When K₂CeBiSe₄ [P2/m] is calculated with r²SCAN+rVV10, the me* (DOS) is 0.67 m0, the effective density of states at the conduction band edge at 300 K is 1.4e+19 cm^-3, the gap to the next-higher conduction band in the same spin channel is 0.28 eV, the density of states effective mass of holes is 27 m0, the Nv at 300 K is 3.6e+21 cm^-3 and the spacing between the uppermost valence band and the next one of like spin is 1.47 eV.
We ran DFT (r2SCAN) on w-BAs and found that its me* (DOS) is 1.2 m0, its effective density of states at the conduction band edge at 300 K is 3.5e+19 cm^-3, its splitting between the lowest and second-lowest conduction bands is 1.69 eV, its effective mass of holes is 0.38 m0, its density of states effective mass of holes is 0.60 m0 and its Nv at 300 K is 1.2e+19 cm^-3.
We ran r²SCAN+rVV10 on Tl4SnS4 [P21/c] and found that its me* (DOS) is 1.5 m0, its effective density of states at the conduction band edge at 300 K is 4.7e+19 cm^-3, its splitting between the lowest and second-lowest conduction bands is 0.00 eV, its effective mass of holes is 1.6 m0, its density of states effective mass of holes is 3.2 m0 and its Nv at 300 K is 1.5e+20 cm^-3.
We ran DFT (r2SCAN) on KNaB12H12 [P1] and found that its me* (DOS) is 0.55 m0, its effective density of states at the conduction band edge at 300 K is 1e+19 cm^-3, its splitting between the lowest and second-lowest conduction bands is 0.73 eV, its effective mass of holes is 11 m0, its density of states effective mass of holes is 11 m0 and its Nv at 300 K is 8.6e+20 cm^-3.
When monoclinic NbO(PO4) [P21/c] is calculated with DFT (r2SCAN), the me* (DOS) is 4.6 m0, the effective density of states at the conduction band edge at 300 K is 2.5e+20 cm^-3, the splitting between the lowest and second-lowest conduction bands is 0.00 eV, the effective mass of holes is 4.7 m0, the density of states effective mass of holes is 5.2 m0 and the Nv at 300 K is 3e+20 cm^-3.
When Y₂NiB₄O₁₀ [P2₁/c] is calculated with r²SCAN+U, the me* (DOS) is 18 m0, the effective density of states at the conduction band edge at 300 K is 1.9e+21 cm^-3, the gap to the next-higher conduction band in the same spin channel is 0.00 eV, the energy separation to the opposite-spin conduction band minimum is 1.39 eV, the effective mass of holes is 6.0 m0 and the density of states effective mass of holes is 4.3 m0.
We ran r²SCAN+rVV10 on K₂Ga₂Se₃ [C2/m] and found that its me* (DOS) is 0.28 m0, its effective density of states at the conduction band edge at 300 K is 3.8e+18 cm^-3, its splitting between the lowest and second-lowest conduction bands is 1.34 eV, its effective mass of holes is 0.78 m0, its density of states effective mass of holes is 1.3 m0 and its Nv at 300 K is 3.9e+19 cm^-3.
When KNa2Sn2Cl7 [Imm2] is calculated with r²SCAN+rVV10, the me* (DOS) is 1.2 m0, the effective density of states at the conduction band edge at 300 K is 3.4e+19 cm^-3, the splitting between the lowest and second-lowest conduction bands is 0.15 eV, the effective mass of holes is 0.43 m0, the density of states effective mass of holes is 1.1 m0 and the Nv at 300 K is 2.7e+19 cm^-3.
When BaGeO₂S [Cmcm] is calculated with DFT (r2SCAN), the me* (DOS) is 0.52 m0, the effective density of states at the conduction band edge at 300 K is 9.3e+18 cm^-3, the splitting between the lowest and second-lowest conduction bands is 1.01 eV, the effective mass of holes is 1.6 m0, the density of states effective mass of holes is 1.6 m0 and the Nv at 300 K is 5e+19 cm^-3.
When RbRhSeS [R3m] is calculated with DFT (r2SCAN), the me* (DOS) is 1.4 m0, the effective density of states at the conduction band edge at 300 K is 4.2e+19 cm^-3, the splitting between the lowest and second-lowest conduction bands is 0.94 eV, the effective mass of holes is 1.3 m0, the density of states effective mass of holes is 5.1 m0 and the Nv at 300 K is 2.9e+20 cm^-3.
When PbZn(SeO₄)₂ [R3̄] is calculated with DFT (r2SCAN), the me* (DOS) is 0.64 m0, the effective density of states at the conduction band edge at 300 K is 1.3e+19 cm^-3, the splitting between the lowest and second-lowest conduction bands is 1.25 eV, the effective mass of holes is 5.0 m0, the density of states effective mass of holes is 15 m0 and the Nv at 300 K is 1.4e+21 cm^-3.
We ran r²SCAN+rVV10 on C17H15ClCuN2O2 [P-1] and found that its me* (DOS) is 17 m0, its effective density of states at the conduction band edge at 300 K is 1.7e+21 cm^-3, its gap to the next-higher conduction band in the same spin channel is 0.28 eV, its effective mass of holes is 4.0 m0, its density of states effective mass of holes is 5.8 m0 and its Nv at 300 K is 3.5e+20 cm^-3.